{"formula": "CuAu-ordered InGaP2", "sg": "P-4m2, tetragonal", "case": "n-type carriers", "xc": "PBEsol on HSE06 bands", "drift mobility at 300 K (a) [cm²/(V s)]": 3000, "drift mobility at 300 K (c) [cm²/(V s)]": 2700}
{"formula": "NbOBr2 (niobium oxydibromide)", "sg": "C2, monoclinic", "xc": "r2SCAN+rVV10 and r2SCAN", "remark": "signs depend on the cell's orientation", "piezoelectric stress coefficient (e34) [C/m²]": -0.12, "piezoelectric stress coefficient (e36) [C/m²]": 0.03}